Q: What does r²SCAN give for TiAl7 [P4/nmm]?
A: The ρ is 3.11 g/cc, the E$_{compound}$ − E$_{competing}$ phases is 25 meV/atom, the E$_{coh}$ per atom is 3.92 eV/atom and the DOS at E$_{F}$ is 0.41 per eV per atom.